Calculated properties

With PBEsol, we obtain for SbGaAs<sub>2</sub> (#160) a lowest zone-centre optic mode frequency (negative when imaginary) of 21.44 1/cm.
Calculations on L12 AuCu<sub>3</sub> (#221) (at the lattice parameters of PdCu<sub>3</sub>) with PET-OMAD-S (machine-learned potential) yield a lowest zone-centre optic mode frequency (negative when imaginary) of 133.1 1/cm.
With PET-OMAD-S+D3(BJ) (machine-learned potential), we obtain for wurtzite indium(III) arsenide (#186) a lowest zone-centre optic mode frequency (negative when imaginary) of 36.35 1/cm.
Calculations on MoSn<sub>3</sub>S<sub>8</sub> (#166) with PBE (remark: not the ground state) yield a lowest zone-centre optic mode frequency (negative when imaginary) of -44.13 1/cm.
With SevenNet-l3i5 (machine-learned potential), we obtain for Ti<sub>3</sub>Sn (#221) (ε_[001] = -1.5%, uniaxial) a lowest zone-centre optic mode frequency (negative when imaginary) of 98.77 1/cm.
With r2SCAN+D3(BJ), we obtain for 1T-titanium diselenide (#164) (at a pressure of 6 GPa) a lowest zone-centre optic mode frequency (negative when imaginary) of 156.0 1/cm.
With PET-OMat-S (machine-learned potential), we obtain for SiGe (#156) (ε_[11-20] = +2.4%, uniaxial) a lowest zone-centre optic mode frequency (negative when imaginary) of 57.35 1/cm.
Calculations on rubidium aluminate (#227) with PBEsol yield a lowest zone-centre optic mode frequency (negative when imaginary) of -143.0 1/cm, a one-third of the trace of the high-frequency dielectric tensor of 2.842, a static refractive index n(0) averaged over directions of 1.686 and a Δn (n<sub>e</sub> − n<sub>o</sub>) of 0.000.